Within HISS+SOC, the (100) facet of Mg₂HfO₄ (C2/m, no. 12) (21.1 Å film) is found to have an ionization potential of 8.02 eV. Within PBEsol, the (001) surface of IrAsTe (P21/c) (15.5 Å film) is found to have an ionization potential of 4.89 eV.